Calculated properties

hydroxylated wurtzite ZnO(0001) surface with 5.6 OH per nm² in bridge sites, surface Zn atom (bonded to 5 O; 1.0 Å below the adsorbate-free surface's top heavy atom; one of 2 alike) beside the adsorbed product of the step OH* + aniline → NHPh* + H2O, coverage 0.92 × 10¹⁴ cm⁻²; PBEsol ΔSCF on r2SCAN+rVV10 geometries (remark: the slab has an unscreened polarization field; the slab's own field lowers the top's lines by roughly 0.2 eV against the substrate's; its calibration, in a metal, may not carry over; the product may have lower forms); core-level Zn 2p3/2 binding energy (from the vacuum level of the adsorbate-free surface, calibrated to one measured line) 1024.09 eV